{"compound": "VB (110)", "space_group": "#141", "system": "film thickness 5.3 Å", "method": "DFT-r2SCAN", "surface energy per unit area [J m⁻²]": 3.50}
{"compound": "Pd7SnP2 (110)", "space_group": "#69", "system": "film thickness 4.0 Å", "method": "AM05", "remark": "doubtful: it includes the strain energy of another functional's geometry", "surface energy per unit area [J m⁻²]": 1.37}
{"compound": "MoIr5 (010)", "space_group": "#12", "system": "film thickness 5.8 Å", "method": "r2SCAN+D3(BJ)-ATM", "surface energy per unit area [J m⁻²]": 3.61}
{"compound": "Ni2CuAl4 (010)", "space_group": "#38", "system": "film thickness 4.1 Å", "method": "DFT-HSE06", "remark": "doubtful: it includes the strain energy of another functional's geometry", "surface energy per unit area [J m⁻²]": 1.97}